YRhZn3 in No. 11
functional: r2SCAN
shear modulus: 32.3 GPa
Young's modulus: 87.1 GPa
Poisson ratio: 0.35
density: 7.62 g/cm³
hydrostatic bulk modulus: 95.9 GPa
universal anisotropy index: 2.1

Co3OF5 in No. 2
functional: r2SCAN+U
elastic constant (C45): 10.9 GPa
elastic constant (C46): 4.7 GPa
elastic constant (C56): 16.7 GPa

Cu2Cr3TaS8 in No. 53
functional: HSE06
computed band gap: 0.74 eV

YMg4Au in P-62m
functional: r2SCAN
states at the Fermi level: 0.60 per eV per atom

InPaI6 in No. 12
functional: r2SCAN+rVV10 shifted to the HSE06 gap
computed onset above band gap: 0.42 eV
onset of direct absorption at 10 per μm: 2.29 eV
direct absorption at 589 nm: 1.1 per μm
efficiency of an ideal solar cell 0.5 μm thick by direct absorption: 16.6 %

Y2Cr4Ga3C3 in No. 15
functional: r2SCAN
remark: metallic, and in good metals electrons carry most of the heat
bulk over shear modulus: 1.32
longitudinal sound speed: 6.31 km/s
transverse sound speed: 3.87 km/s
mean sound speed: 4.27 km/s
Debye temperature: 533 K
minimum lattice thermal conductivity: 1.4 W/(m K)

CrNiRu in No. 11
functional: r2SCAN
electrons per atom (filled shells, Cr 3d): 5.0
band centre from the Fermi level (filled shells, Cr 3d): -2.24 eV
electrons per atom (filled shells, Ni 3d): 8.8
band centre from the Fermi level (filled shells, Ni 3d): -2.14 eV
electrons per atom (filled shells, Ru 4d): 7.3
band centre from the Fermi level (filled shells, Ru 4d): -3.07 eV

MgZnIn2F6 in No. 225
functional: r2SCAN
formation energy: -2.59 eV/atom

IrPd2Sn4 in R-3m
functional: r2SCAN
electrons per atom (filled shells, Ir 5d): 8.2
band centre from the Fermi level (filled shells, Ir 5d): -2.57 eV
electrons per atom (filled shells, Pd 4d): 9.3
band centre from the Fermi level (filled shells, Pd 4d): -3.63 eV
electrons per atom (filled shells, Sn 5s): 1.5
band centre from the Fermi level (filled shells, Sn 5s): -7.42 eV

V8CN2 in C2/m
functional: r2SCAN
mean Bader charge (V): 0.70 e
mean Bader charge (C): -1.98 e
mean Bader charge (N): -1.79 e

La3Pd2Pt7 in R-3m
functional: r2SCAN
formation energy: -1.00 eV/atom

Ni4PdCu7 in No. 2
functional: r2SCAN
nearest neighbours (Cu–Cu): 2.45 Å
nearest neighbours (Ni–Cu): 2.46 Å
nearest neighbours (Pd–Cu): 2.54 Å

Y2MgAu4In in P4/mmm
functional: r2SCAN
mean Bader charge (Y): 1.78 e
mean Bader charge (Mg): 1.57 e
mean Bader charge (Au): -1.37 e
mean Bader charge (In): 0.36 e

YPd3Cu8 in No. 156
functional: r2SCAN
interband ε2 (0.5 eV): 121
interband ε2 (0.75 eV): 49
interband ε2 (1 eV): 32
interband ε2 (1.25 eV): 29
interband ε2 (1.5 eV): 25
interband ε2 (2 eV): 21

Sr3MgGe2O8 in No. 15
functional: r2SCAN
gap slope with pressure: 30.3 meV/GPa
computed gap slope with log volume: -2.90 eV
computed least direct gap slope with log volume: -2.90 eV
hydrostatic bulk modulus: 96.0 GPa

V3Rh3Pt2 in Pmmm
functional: r2SCAN
mean Bader basin volume (V): 9.6 Å³
mean Bader basin volume (Rh): 15.3 Å³
mean Bader basin volume (Pt): 18.2 Å³

NdRuSn3 in No. 223
functional: r2SCAN
remark: metallic, and in good metals electrons carry most of the heat
bulk over shear modulus: 2.46
longitudinal sound speed: 4.18 km/s
transverse sound speed: 2.14 km/s
mean sound speed: 2.40 km/s
Debye temperature: 251 K
minimum lattice thermal conductivity: 0.58 W/(m K)

SrLaInO4 in Pca21
functional: r2SCAN
electrons per atom (filled shells, In 5p): 0.7
band centre from the valence band top (filled shells, In 5p): -2.64 eV
electrons per atom (filled shells, O 2p): 5.0
band centre from the valence band top (filled shells, O 2p): -1.41 eV

LaAgSnTe3 in No. 63
functional: r2SCAN+rVV10
electron mass (along b): 0.31 m_e
electron mass (along a): 0.39 m_e
electron mass (along c): 0.60 m_e

Nb2VSi6 in No. 21
functional: r2SCAN
states at the Fermi level per eV per atom of its element (Nb 4d): 0.75
states at the Fermi level per eV per atom of its element (V 3d): 1.26
states at the Fermi level per eV per atom of its element (Si 3p): 0.11

LiMnScCl6 in P-31c
functional: r2SCAN+U
energy above hull: 30 meV/atom
density: 2.71 g/cm³

Co2Sn3Se3 in No. 148
functional: r2SCAN
distance to the next valence band: 0.41 eV

Ag2TiSiO5 in No. 129
functional: r2SCAN
electron mass (in the ab plane): 0.57 m_e
electron mass (along c): 0.54 m_e

RbInS2 in No. 15
functional: r2SCAN+rVV10 shifted to the HSE06 gap
refractive index at 589 nm (perpendicular to the ab plane): 2.14
refractive index at 589 nm (along b): 2.15
refractive index at 589 nm (along a): 2.15

ZnTi4N3 in No. 194
functional: r2SCAN
permittivity at 633 nm (ε1): -4.8
permittivity at 633 nm (ε2): 25

Sc4Te5Se in C2/m
functional: r2SCAN+rVV10
field gradient Vzz (Se): -3.46 ×10²¹ V/m²
field gradient's asymmetry (Se): 0.02

Y3Co3Zn in Cmcm
functional: r2SCAN
volume: 19.1 Å³/atom

Li2AlCrO4 in No. 10
functional: r2SCAN+U
elastic constant (C44): 64.3 GPa
elastic constant (C55): 60.8 GPa
elastic constant (C66): 157 GPa
elastic constant (C15): 23.8 GPa
elastic constant (C25): -17.2 GPa
elastic constant (C35): 2.0 GPa

Y2MnAl3 in No. 166
functional: r2SCAN
unscreened plasma energy of free electrons: 3.64 eV
least unscreened plasma energy over polarisations: 3.47 eV
lowest plasmon: 14.36 eV
plasmonic quality −ε1/ε2 at 633 nm: 0.22
sunlight absorbed by an opaque piece: 42 %
daylight through a 10 nm film: 27 %

ZrNbAlC in No. 186
functional: r2SCAN
mean Bader charge (Zr): 1.49 e
mean Bader charge (Nb): 1.10 e
mean Bader charge (Al): -0.60 e
mean Bader charge (C): -1.99 e

RbCrSnTe3 in No. 11
functional: r2SCAN+rVV10
magnetic moment: 0.50 μB/atom

PdAu2Bi4 in No. 12
functional: r2SCAN+rVV10
bulk modulus: 78 GPa